formula  symmetry  system  method  remark  result
Sr2HfTiO6  C2/m  Zr substituting for Ti, 1 in 4  r2SCAN+rVV10  -  energy of substitution -0.45 eV
La2CoRhO6  No. 148  (11-20) face, slab thickness = 5.6 Å  GGA-PBEsol  -  density of states within about 0.2 eV of the Fermi energy 0.550 states/eV per atom; spin polarization ratio near the Fermi energy -45.33 %; maximum site-projected spin moment 1.511 μ_B
HgZn2S3  No. 4  -  GGA-PBEsol  doubtful: it relaxed to a cell whose proportions differ from the given one's by over 8%  directionally averaged hole effective mass (harmonic mean) 0.334 m₀; Hill shear modulus 26.12 GPa; isotropic Young's modulus in the Voigt–Reuss–Hill (VRH) scheme 69.79 GPa; νH 0.336; longitudinal wave velocity of the polycrystalline aggregate 4.337 km/s
Pt9CuZn2  No. 123  -  mTASK  -  density of states within about 0.4 eV of the Fermi energy 0.694 states/eV per atom
NaCdPS4  No. 82  -  LDA  -  calculated smallest direct gap 3.217 eV
ordered Sr0.5Ca0.5PdGa2Si  No. 5  -  MS-PBEl  -  formation energy -0.55 eV/atom
Ag12CuAu  No. 65  -  WC  -  density of states within about 0.4 eV of the Fermi energy 0.262 states/eV per atom
ordered InP0.5As0.5  No. 31  (100) face, slab thickness = 8.5 Å  HSE  -  surface energy per unit area 0.60 J m-2
Hf3TaAl2C2  P3m1  Sc substituting for Hf (site 2 of 3), 1 in 12  HSE  -  density of states within about 0.4 eV of the Fermi energy 0.276 states/eV per atom
scandium monotelluride (ScTe)  No. 194  Pb substituting for Sc, site fraction 1/16  HSE  -  energy of substitution 2.63 eV
Ru9Zn7Sb8  No. 225  Mg substituting for Zn (8-fold site), site fraction 1/7  r²SCAN  -  density of states within about 0.4 eV of the Fermi energy 0.717 states/eV per atom
Hf4NiSi  P4/mcc  -  GGA-PBEsol  -  density of states within about 0.4 eV of the Fermi energy 0.944 states/eV per atom; Hill shear modulus 47.39 GPa; isotropic Young's modulus in the Voigt–Reuss–Hill (VRH) scheme 128.1 GPa; elastic modulus C11 222.3 GPa; elastic modulus C12 132.6 GPa; elastic modulus C13 91.72 GPa
BaNi2SnSb  No. 129  (100) face, slab thickness = 6.8 Å  BEEF-vdW  -  density of states within about 0.2 eV of the Fermi energy 0.854 states/eV per atom
Sc2CrC2  No. 12  (001) face, slab thickness = 11.0 Å  HSE  -  density of states within about 0.2 eV of the Fermi energy 0.441 states/eV per atom
YSc2Al  P4/mmm  -  r²SCAN  -  density of states within about 0.4 eV of the Fermi energy 1.190 states/eV per atom
Na2CdSTe  No. 156  (11-20) face, slab thickness = 6.8 Å  N12-SX  -  calculated Eg 2.54 eV
dizirconium silicide (Zr2Si)  No. 140  W substituting for Zr, site fraction 1/16  r2SCAN+SOC  -  density of states within about 0.4 eV of the Fermi energy 0.470 states/eV per atom
KSnH  Ama2  (100) surface, 9.3 Å film  HSE  -  ionisation energy 3.22 eV
MgSiPAs  -  slab cut parallel to the (010) plane, thickness ≈ 8 Å, indexed as {110} in the underlying tetragonal cell  mBEEF  -  ionisation energy 5.64 eV
HgPo  P3121  Ga substituting for Hg, 1 in 12  PET-MAD-S 1.6 (machine-learned potential)  -  energy of substitution -0.28 eV
Ti5Ru4Rh  No. 123  -  r2SCAN+rVV10  -  density of states within about 0.2 eV of the Fermi energy 0.387 states/eV per atom
PtInF6  No. 12  -  vdW-DF  -  density of states within about 0.4 eV of the Fermi energy 0.343 states/eV per atom
La3W2N6  No. 139  -  GGA-PBEsol  without LO-TO splitting  maximum zone-center phonon frequency (no LO-TO splitting) 651 cm-1
MgAg8In2  No. 12  (110) face, slab thickness = 8.1 Å  MS-PBEl  -  vacuum work function 3.97 eV